Formula & Space group & Method & Remark & Result \\
\hline
Yb-123 (Cu$_3$YbBa$_2$O$_7$) & - & DFT-r2SCAN & - & formation energy with spin-orbit coupling -1.986 eV/atom; states at Fermi level with spin-orbit coupling 0.20 per eV per atom \\
NpEr$_2$Cs$_3$S$_6$ & C2/m & r2SCAN+rVV10 & 4f levels left out & formation energy with spin-orbit coupling -2.068 eV/atom \\
PmNpO4 & P4/mbm & DFT-r2SCAN & 4f levels left out & formation energy with spin-orbit coupling -3.608 eV/atom \\
BiAgPt$_4$ & F-43m & DFT-r2SCAN & - & formation energy with spin-orbit coupling 0.029 eV/atom \\